Cs2LiLuI6 (P4/mmm, No. 123), P4/mmm order with 67% unlike pairs
functional: HSE06 hybrid DFT
theoretical bandgap: 3.82 eV

SnPSe (Pnna, No. 52), -2% biaxial strain in the (001) plane
functional: r2SCAN meta-GGA
theoretical bandgap: 1.62 eV

MnGa6 (Cmcm, No. 63)
functional: mBEEF
theoretical bandgap: 0.00 eV

Ag2HgPbS2Te2 (Aem2, No. 39), on the lattice of Ag2HgGeS2Te2
functional: DFT-LDA
theoretical bandgap: 0.00 eV

Hf4AlC2As (P-6m2, No. 187)
functional: DFT-LDA
theoretical bandgap: 0.00 eV

SrCu2SnSb2 (P-3m1, No. 164)
functional: r2SCAN meta-GGA
theoretical bandgap: 0.00 eV

plutonium oxyfluoride (PuOF) (P4/nmm, No. 129)
functional: HSE06 hybrid DFT
remark: doubtful
theoretical bandgap: 2.09 eV

SrLi2Au2Al2 (R-3m), on the lattice of SrMg2Au2Al2
functional: rev-vdW-DF2
theoretical bandgap: 0.00 eV

CoAg4Cu3 (P3m1, No. 156), +1.5% biaxial strain in the (10-10) plane, other dimensions held
functional: DFT-LDA
theoretical bandgap: 0.00 eV

Ge5SSe2Te2 (R-3m)
functional: HSE06 hybrid DFT
theoretical bandgap: 0.30 eV

UBi2O6 (P-3m1, No. 164), +3% biaxial strain in the (0001) plane
functional: HISS
theoretical bandgap: 3.34 eV

Ga4Al3As3Sb4 (R3m, No. 160), on the lattice of Ga4Al3P3Sb4
functional: HSE06 hybrid DFT
theoretical bandgap: 0.39 eV